First-principles data

Ta(N(CH3)2) adsorbed on Al-terminated Al3Ta(110) by rev-vdW-DF2 → d(Ta_ads–Al_surf), shortest 2.68 angstrom, intra-adsorbate Ta–N bond length 1.97 angstrom, intra-adsorbate C–N bond length 1.46 angstrom